DFT results

When La₄Se₃SCl₄ (Pm) is calculated with PBEsol, the calculated VBM–CBM gap is 1.20 eV.
We ran r2SCAN on KLiZnO₂ (P3m1) and found that its directional harmonic mean hole mass ⟨1/m_h*⟩⁻¹ is 1.307 m_e.